According to r2SCAN, RbOsO3 in P6_3/mmc has a field gradient Vzz (Rb) of 2.50 ×10²¹ V/m², a field gradient's asymmetry (Rb) of 0.00, a quadrupole coupling size (Rb) of 8.07 MHz, a highest NQR line (Rb) of 4.04 MHz, a field gradient Vzz (O) of -4.32 ×10²¹ V/m² and a field gradient's asymmetry (O) of 0.56.
At the r2SCAN level, V2PdPt3 in Pmm2 shows a field gradient Vzz (Pd) of 4.00 ×10²¹ V/m², a field gradient's asymmetry (Pd) of 0.42, a quadrupole coupling size (Pd) of 63.9 MHz and a highest NQR line (Pd) of 18.6 MHz.
According to r2SCAN+rVV10, BiSbSeBr in R-3m has a field gradient Vzz (Bi) of 1.97 ×10²¹ V/m², a field gradient's asymmetry (Bi) of 0.00, a quadrupole coupling size (Bi) of 20.1 MHz, a highest NQR line (Bi) of 3.34 MHz, a field gradient Vzz (Sb) of -11.6 ×10²¹ V/m² and a field gradient's asymmetry (Sb) of 0.00.
At the r2SCAN level, Ba2ZnIn7 in P-4m2 shows a field gradient Vzz (Ba) of 3.28 ×10²¹ V/m², a field gradient's asymmetry (Ba) of 0.49, a quadrupole coupling size (Ba) of 18.7 MHz, a highest NQR line (Ba) of 9.74 MHz, a field gradient Vzz (Zn) of -3.56 ×10²¹ V/m² and a field gradient's asymmetry (Zn) of 0.00.
According to r2SCAN, ZrFeZn in Imma has a field gradient Vzz (Zr) of 2.60 ×10²¹ V/m², a field gradient's asymmetry (Zr) of 0.88, a quadrupole coupling size (Zr) of 11.1 MHz, a highest NQR line (Zr) of 2.98 MHz, a field gradient Vzz (Fe) of -4.43 ×10²¹ V/m² and a field gradient's asymmetry (Fe) of 0.26.
At the r2SCAN level, CaNiCu in Imma shows a field gradient Vzz (Ca) of -0.16 ×10²¹ V/m², a field gradient's asymmetry (Ca) of 0.82, a quadrupole coupling size (Ca) of 0.160 MHz, a highest NQR line (Ca) of 0.032 MHz, a field gradient Vzz (Ni) of -3.27 ×10²¹ V/m² and a field gradient's asymmetry (Ni) of 0.23.
According to r2SCAN, VFe9Al2 in P4/mmm has a field gradient Vzz (V) of -1.21 ×10²¹ V/m², a field gradient's asymmetry (V) of 0.00, a quadrupole coupling size (V) of 1.53 MHz, a highest NQR line (V) of 0.327 MHz, a field gradient Vzz (Al) of -0.17 ×10²¹ V/m² and a field gradient's asymmetry (Al) of 0.00.
According to r2SCAN, B2TeO6 in P21/c has a field gradient Vzz (Te) of 7.12 ×10²¹ V/m² and a field gradient's asymmetry (Te) of 0.90.
According to r2SCAN+rVV10, C6H2Cl4InN2S4 in Cmcm has a field gradient Vzz (S) of 19.9 ×10²¹ V/m², a field gradient's asymmetry (S) of 0.36, a quadrupole coupling size (S) of 33.3 MHz and a highest NQR line (S) of 17.0 MHz.
At the r2SCAN level, CaO2 in Cmcm shows a field gradient Vzz (Ca) of 1.24 ×10²¹ V/m², a field gradient's asymmetry (Ca) of 0.77, a quadrupole coupling size (Ca) of 1.22 MHz, a highest NQR line (Ca) of 0.245 MHz, a field gradient Vzz (O) of 30.1 ×10²¹ V/m² and a field gradient's asymmetry (O) of 0.04.
According to r2SCAN, LaAg7Ga5 in Imm2 has a field gradient Vzz (La) of -0.53 ×10²¹ V/m², a field gradient's asymmetry (La) of 0.08, a quadrupole coupling size (La) of 2.63 MHz and a highest NQR line (La) of 0.563 MHz.
At the r2SCAN level, Sc2Fe in C2/m shows a field gradient Vzz (Fe) of 2.44 ×10²¹ V/m² and a field gradient's asymmetry (Fe) of 0.70.
According to r2SCAN+rVV10, Cs2KPtO2 in Pnnm has a field gradient Vzz (Cs) of -13.4 ×10²¹ V/m², a field gradient's asymmetry (Cs) of 0.20, a quadrupole coupling size (Cs) of 1.11 MHz, a highest NQR line (Cs) of 0.237 MHz, a field gradient Vzz (K) of 6.35 ×10²¹ V/m² and a field gradient's asymmetry (K) of 0.41.
According to r2SCAN+rVV10, CsCoNpSe3 in Cmcm has a field gradient Vzz (Cs) of 6.18 ×10²¹ V/m², a field gradient's asymmetry (Cs) of 0.68, a quadrupole coupling size (Cs) of 0.513 MHz, a highest NQR line (Cs) of 0.104 MHz, a field gradient Vzz (Co) of 2.52 ×10²¹ V/m² and a field gradient's asymmetry (Co) of 0.62.
According to r2SCAN+rVV10, Rb3SiS3 in C2/m has a field gradient Vzz (Si) of -2.43 ×10²¹ V/m² and a field gradient's asymmetry (Si) of 0.01.
At the r2SCAN+rVV10 level, C9H6FeO8 in P-1 shows a field gradient Vzz (Fe) of 2.69 ×10²¹ V/m² and a field gradient's asymmetry (Fe) of 0.36.